First-principles data

According to DFT (PBEsol), Ba2SnTe3 [C2/m] has a mean electronic dielectric constant ε_∞ of 9.486 and a zero-frequency electronic refractive index (directional average) of 3.080. At the EV93 level, KAuC2 [P4_2/mmc] (-2.4% (001) biaxial strain) shows a mean electronic dielectric constant ε_∞ of 4.098, a zero-frequency electronic refractive index (directional average) of 2.024 and a n_e − n_o of -0.474. At the DFT (PBEsol) level, PbZn3SSe3 [P3m1] (remark: doubtful) shows a mean electronic dielectric constant ε_∞ of 8.078 and a zero-frequency electronic refractive index (directional average) of 2.842. At the DFT (PBEsol) level, InAl2P2Sb [Cm] (remark: doubtful) shows a mean electronic dielectric constant ε_∞ of 10.71 and a zero-frequency electronic refractive index (directional average) of 3.273. At the DFT (PBEsol) level, IrBiS [Pca2_1] (remark: doubtful) shows a mean electronic dielectric constant ε_∞ of 22.85, a direction-averaged lattice contribution to the thermal conductivity at 300 K of 16.72 W/(m K), an average κ_L at 300 K (isotopically pure) of 16.88 W/(m K) and a zero-frequency electronic refractive index (directional average) of 4.780. According to DFT (PBEsol), Bi3SbIn4O12 [Pm] has a mean electronic dielectric constant ε_∞ of 6.412 and a zero-frequency electronic refractive index (directional average) of 2.532. At the DFT-LDA level, TiSi3C4 [Pmm2] shows a mean electronic dielectric constant ε_∞ of 10.26 and a zero-frequency electronic refractive index (directional average) of 3.203. At the DFT-LDA level, gallium arsenate [I4_1/amd] shows a mean electronic dielectric constant ε_∞ of 4.340, a zero-frequency electronic refractive index (directional average) of 2.083 and a n_e − n_o of 0.154. According to DFT (r2SCAN), KRbRuSe2Cl4 [I-4m2] (remark: doubtful) has a mean electronic dielectric constant ε_∞ of 9.411 and a zero-frequency electronic refractive index (directional average) of 3.068. According to r2SCAN+D3(BJ)-ATM, beta-Al2TiO5 [Cmcm] (+2.4% uniaxial strain along [010], other dimensions held) has a mean electronic dielectric constant ε_∞ of 3.867 and a zero-frequency electronic refractive index (directional average) of 1.966. In the lab, unstrained Al2TiO5 (orthorhombic, Cmcm) shows a refractive index of 1.98 (at 589 nm, least principal value). According to N12, LiLaSn2O6 [R3] has a mean electronic dielectric constant ε_∞ of 4.421, a zero-frequency electronic refractive index (directional average) of 2.103 and a n_e − n_o of -0.037. According to DFT (PBEsol), NaIn2GaI4 [P2/m] (remark: doubtful) has a mean electronic dielectric constant ε_∞ of 7.255 and a zero-frequency electronic refractive index (directional average) of 2.693. According to DFT (r2SCAN), Ir4As4Te3Se [R3] has a mean electronic dielectric constant ε_∞ of 16.78 and a zero-frequency electronic refractive index (directional average) of 4.097. According to N12, Ba2CdB2O6 [C2/m] (+3% uniaxial strain parallel to [010]) has a mean electronic dielectric constant ε_∞ of 3.436 and a zero-frequency electronic refractive index (directional average) of 1.853. At the SG4 level, MgZrIrTl [F-43m] (remark: doubtful) shows a mean electronic dielectric constant ε_∞ of 22.00 and a zero-frequency electronic refractive index (directional average) of 4.691. At the DFT (PBEsol) level, Ca2MgAsSb [Cmc2_1] (4 GPa) (remark: doubtful) shows a mean electronic dielectric constant ε_∞ of 10.62 and a zero-frequency electronic refractive index (directional average) of 3.259.